Computed values

tetragonal PtTa (space group #129); MACE-MPA-0 (machine-learned potential); lowest zone-center optical phonon frequency (negative if imaginary) 85.48 cm⁻¹
monoclinic Zn4Pd2Ba3 (space group #12); PBEsol; lowest zone-center optical phonon frequency (negative if imaginary) 46.24 cm⁻¹
AgSbS2 (space group Pnma); PBEsol; lowest zone-center optical phonon frequency (negative if imaginary) 16.52 cm⁻¹
orthorhombic Ni3Cs2Te4 (space group #69); PET-OMat-S (machine-learned potential); lowest zone-center optical phonon frequency (negative if imaginary) 32.90 cm⁻¹
tetragonal BiAu2BaSb (space group #129); LDA; lowest zone-center optical phonon frequency (negative if imaginary) -40.84 cm⁻¹
orthorhombic Sc2YLaO6 (space group #31); PBEsol; lowest zone-center optical phonon frequency (negative if imaginary) 94.99 cm⁻¹
tetragonal AgNbHf2 (space group #123); SevenNet-l3i5 (machine-learned potential) (remark: doubtful: it relaxed to a cell whose proportions differ from the given one's by over 8%); lowest zone-center optical phonon frequency (negative if imaginary) 77.79 cm⁻¹
hexagonal Ag2Ti (space group #191); PET-OMAD-S (machine-learned potential); lowest zone-center optical phonon frequency (negative if imaginary) 22.66 cm⁻¹
WRu3 (space group I4/mmm); PBEsol; lowest zone-center optical phonon frequency (negative if imaginary) 116.5 cm⁻¹
tetragonal Cu4MnS5 (space group #82); PBEsol; lowest zone-center optical phonon frequency (negative if imaginary) 71.79 cm⁻¹
hexagonal In3Ir2Ti3 (space group #189); PET-MAD-S 1.6 (machine-learned potential); lowest zone-center optical phonon frequency (negative if imaginary) 79.36 cm⁻¹
hexagonal Al3Au2IrHf3 (space group #189); PBEsol; lowest zone-center optical phonon frequency (negative if imaginary) 95.32 cm⁻¹
hexagonal Mn3Sc2Ge (space group #194); MACE-MPA-0 (machine-learned potential); lowest zone-center optical phonon frequency (negative if imaginary) 58.87 cm⁻¹
triclinic In2Pd8La (space group #2); PBEsol (remark: doubtful: it relaxed to a cell whose proportions differ from the given one's by over 8%); lowest zone-center optical phonon frequency (negative if imaginary) 68.64 cm⁻¹
orthorhombic Mo4TaTi (space group #65); PBEsol; lowest zone-center optical phonon frequency (negative if imaginary) 160.2 cm⁻¹
hexagonal AuAgK2Te2 (space group #187); MACE-MPA-0 (machine-learned potential); lowest zone-center optical phonon frequency (negative if imaginary) 24.52 cm⁻¹
tetragonal Al5Ni4Rh (space group #123); PBEsol; lowest zone-center optical phonon frequency (negative if imaginary) 91.04 cm⁻¹
tetragonal Nb4TiGe3 (space group #140); PBEsol; lowest zone-center optical phonon frequency (negative if imaginary) 86.14 cm⁻¹
MgRuNiGa (space group F-43m); PBEsol; lowest zone-center optical phonon frequency (negative if imaginary) 186.4 cm⁻¹
hexagonal NiCoRu2 (space group #187); PBEsol; lowest zone-center optical phonon frequency (negative if imaginary) 118.5 cm⁻¹
tetragonal GaCu4Y5 (space group #123); PET-MAD-S 1.6 (machine-learned potential); lowest zone-center optical phonon frequency (negative if imaginary) 40.05 cm⁻¹
rhombohedral ordered Cd0.75Hg0.25S0.5Se0.5 (space group #160); Stillinger-Weber (force field); lowest zone-center optical phonon frequency (negative if imaginary) 46.41 cm⁻¹
HfNbCSn (space group P63mc); MACE-MPA-0 (machine-learned potential); lowest zone-center optical phonon frequency (negative if imaginary) 58.78 cm⁻¹
trigonal Ta3TiC2Sn2 (space group #156); PET-OMat-S (machine-learned potential); lowest zone-center optical phonon frequency (negative if imaginary) 54.64 cm⁻¹
Cu2CdSiS2Te2 (space group Fmm2); PET-OMat-S (machine-learned potential); lowest zone-center optical phonon frequency (negative if imaginary) 36.04 cm⁻¹
SrScPd2Al (space group I-4m2); PBEsol; lowest zone-center optical phonon frequency (negative if imaginary) 104.7 cm⁻¹
tetragonal RuTi5 (space group #123); PBEsol; lowest zone-center optical phonon frequency (negative if imaginary) 107.8 cm⁻¹
orthorhombic Cu5Pd6Ge (space group #65); PET-OMAD-S (machine-learned potential); lowest zone-center optical phonon frequency (negative if imaginary) 25.73 cm⁻¹
tetragonal Zn3NbTi2 (space group #123); PBEsol; lowest zone-center optical phonon frequency (negative if imaginary) 104.8 cm⁻¹
tetragonal Rh2Cr (space group #141); PET-OMat-S (machine-learned potential); lowest zone-center optical phonon frequency (negative if imaginary) 89.77 cm⁻¹
La2Pd2Sn (space group P4/mbm); PBEsol; lowest zone-center optical phonon frequency (negative if imaginary) 50.86 cm⁻¹
Ti2RuAu (space group P4/mmm); PBEsol; lowest zone-center optical phonon frequency (negative if imaginary) 86.19 cm⁻¹